Calculated properties

Calculations on a (010)-oriented orthorhombic Y<sub>2</sub>Rh<sub>2</sub>Zn surface (Immm, #71) (slab thickness = 11.6 Å) with HISS yield a work function Φ of 3.31 eV.
With BLYP, we obtain for a (110)-oriented tetragonal Sc<sub>3</sub>Au<sub>2</sub>Cu surface (P4/mmm, #123) (slab thickness = 11.7 Å) a work function Φ of 2.75 eV.
Calculations on a (001)-oriented orthorhombic Nb<sub>2</sub>RhAu<sub>2</sub> surface (Immm, #71) (slab thickness = 14.3 Å) with DFT-r2SCAN yield a work function Φ of 4.95 eV.
With DFT-HSE06, we obtain for a (0001)-oriented rhombohedral Ni<sub>3</sub>Au<sub>2</sub>In<sub>2</sub> surface (R-3m, #166) (slab thickness = 13.3 Å) (remark: doubtful) a work function Φ of 4.34 eV.